formula; symmetry; case; method; remark; aluminum-27 nuclear quadrupole coupling eQV_zz/h [MHz]
alpha-alumina; R-3c, rhombohedral; Ca-Ge pair (Ca_Al–Ge_Al), charge +1, spin 1/2, about C1 symmetry, nucleus: Al with 6 O at 1.80 to 2.01 Å, 1.99 Å from the atom with the most spin; PBEsol on HSE06 geometries; the sign means little, as η is near 1; -3.87
aluminum nitride; -; Al-site Ta (Ta_Al), charge -1, spin 3/2, about Cs symmetry, nucleus: Al with 4 N at 1.85 to 1.91 Å, 5.25 Å from the atom with the most spin; r2SCAN on HSE06 geometries; "sensitive to the k-mesh; the sign means little, as η is near 1"; 2.67